Simulation summary

a-SiO2 with a surface OH coverage of 4.1 per nm², reaction OH* + Hhfac → hfac* + H2O (Hhfac = hexafluoroacetylacetone (enol)), 1.45 nm² supercell, gas pressure 10 Pa / transition-state theory on ωB97M-V//r2SCAN+rVV10 (remark: not checked against measurements; one patch of a glass that a learned potential made; the slab has a lower form) / Arrhenius activation energy for product desorption into the gas phase at 250 °C: 0.23 eV / base-10 logarithm of the product desorption rate constant in s⁻¹ at 250 °C: 12.6
β-Si3N4(0001) with mixed OH/NH termination (6.0 and 6.0 groups per nm², respectively), reaction O-H* + Hf(MeCp)2Me2 → O-Hf(MeCp)2Me* + CH4 (Hf(MeCp)2Me2 = dimethylbis(methylcyclopentadienyl)hafnium), 1.50 nm² supercell, gas pressure 10 Pa / transition-state theory on rev-vdW-DF2//r2SCAN+rVV10 (remark: not checked against measurements; the slab has a lower form) / Arrhenius activation energy for product desorption into the gas phase at 250 °C: 0.03 eV / base-10 logarithm of the product desorption rate constant in s⁻¹ at 250 °C: 12.5
a-TiO2 with a surface OH coverage of 4.1 per nm², reaction O-[C6H11]* + Ru(EtCp)2 → O-Ru(EtCp)* + [C6H11]EtCp (Ru(EtCp)2 = bis(ethylcyclopentadienyl)ruthenium) at a full inhibitor layer of 3-hexyne (bound by hexyne + H* → C6H11*; 2.7 per nm²), 1.46 nm² supercell, gas pressure 10 Pa / transition-state theory on optB88-vdW//r2SCAN+rVV10 (remark: not checked against measurements; one patch of a glass that a learned potential made; the separated products may be too high; with estimated vibrations) / Arrhenius activation energy for product desorption into the gas phase at 250 °C: 1.32 eV / base-10 logarithm of the product desorption rate constant in s⁻¹ at 250 °C: 4.2
amorphous Al2O3 with 7.2 OH per nm², reaction OH* + ethanedithiol → C2H5S2* + H2O (ethanedithiol = 1,2-ethanedithiol), 1.11 nm² cell, gas at 10 Pa / transition-state theory on ωB97M-V//r2SCAN+rVV10 (remark: not checked against measurements; one patch of a glass that a learned potential made; the slab has a lower form) / Arrhenius activation energy for product desorption into the gas phase at 250 °C: 0.45 eV / base-10 logarithm of the product desorption rate constant in s⁻¹ at 250 °C: 12.6
aminated monoclinic HfO2(001) with 3.8 × 10¹⁴ cm⁻² bridging NH2 and 3.8 × 10¹⁴ cm⁻² bridging OH, reaction NH2* + BuSH → SBu* + NH3 (BuSH = butanethiol), 1.06 nm² supercell, gas pressure 10 Pa / transition-state theory on ωB97M-V//r2SCAN+rVV10 (remark: not checked against measurements; the slab has a lower form) / Arrhenius activation energy for product desorption into the gas phase at 250 °C: 0.44 eV / base-10 logarithm of the product desorption rate constant in s⁻¹ at 250 °C: 12.0